Calculated properties

According to r2SCAN meta-GGA, interstitial H in CaNd4Sb4Te (I4/mmm) (remark: 4f moments left out) has a ΔM_tot of the cell on adding one H atom of 0.00 μ_B.
According to r2SCAN meta-GGA, a hydrogen interstitial in GeSi₂N₄ (I-42d) has a ΔM_tot of the cell on adding one H atom of 1 μ_B.
At the BEEF-vdW level, a hydrogen interstitial in Sn₇HgPt₄ (P-43m) shows a ΔM_tot of the cell on adding one H atom of 0.00 μ_B.
At the r2SCAN meta-GGA level, interstitial H in Ni2GaAl (Fm-3m) shows a ΔM_tot of the cell on adding one H atom of 0.00 μ_B.
At the r2SCAN meta-GGA level, a hydrogen interstitial in ReTiC₂ (P6₃/mmc) shows a ΔM_tot of the cell on adding one H atom of 0.00 μ_B.
According to r2SCAN meta-GGA, interstitial H in orthorhombic PtSi (Pnma) has a ΔM_tot of the cell on adding one H atom of 0.00 μ_B.
At the r2SCAN meta-GGA level, a hydrogen interstitial in TaTi₄N₄ (I4/m) shows a ΔM_tot of the cell on adding one H atom of 0.00 μ_B.
According to r2SCAN meta-GGA, interstitial H in ScTi2NbN4 (Cmmm) has a ΔM_tot of the cell on adding one H atom of 0.00 μ_B.